First-principles data

GFN1-xTB (tight binding) predicts that ordered Si0.5Sn0.25Ge0.25 (P-4m2) (1 + 1 superlattice) has a shear modulus (Hill average) of 25.75 GPa, a Young's modulus (Hill average) of 69.23 GPa, a Poisson's ratio (Hill average) of 0.344, a Vickers hardness (empirical estimate) of 3.888 GPa, a longitudinal speed of sound in a polycrystal of 5.130 km/s and a transverse speed of sound in a polycrystal of 2.501 km/s.
GFN1-xTB (tight binding) gives Ti2C (I41/amd) a volume of 12.8 Å³/atom.
DFT-r2SCAN predicts that Sr2AuBi (Fm-3m) has a volume of 31.6 Å³/atom.
LAK gives MoAs2 (P63/mmc) a reflectance at 589 nm of 44.39 %, a refractive index at 589 nm of 4.379, an extinction coefficient at 589 nm of 1.602, a refractive index at 193 nm of 1.421 and an extinction coefficient at 193 nm of 2.624.
Measurements on ZnS (F-43m) find a bulk modulus of 76.6 GPa (β). AFQMC gives zinc-blende ZnS (F-43m) a bulk modulus of 77 GPa.
PET-MAD-S 1.6 (machine-learned potential) gives Cd3Zn3SeSTe4 (Pm) (1 + 1 superlattice) a volume of 29.0 Å³/atom.
RPA@r²SCAN gives MnNiSe2 (P-4m2) a formation energy of -0.33 eV/atom.
optB86b-vdW gives fergusonite LuNbO4 a calculated band gap of 3.67 eV.